Computed values

crystal	symmetry	case	method	remark	result
α-Al2O3	R-3c	Hf on Al's site next to Si on Al's site, charge +1, spin 1/2, about C3 symmetry, nucleus: Al with 6 O at 1.83 to 2.05 Å, 3.37 Å from the atom with the most spin, mean of 3 alike	HSE06	this charge is never the stable one	quadrupole coupling eQVzz/h of ²⁷Al 3.88 MHz; field-gradient asymmetry η 0.08; net spin on the atom (in its Voronoi cell) 0.002 electrons; net p spin on the atom (in its PAW sphere) 0.001 electrons
wurtzite aluminium nitride	P6<sub>3</sub>mc	complex of a vacant nitrogen site and zinc at the aluminum position, charge +1, spin 1/2, about Cs symmetry, nucleus: Al with 3 N at 1.84 to 1.85 Å, with the most spin, mean of 2 alike	DD-PBE0 on HSE06 geometries	-	quadrupole coupling eQVzz/h of ²⁷Al 22.5 MHz; net spin on the atom (in its Voronoi cell) 0.219 electrons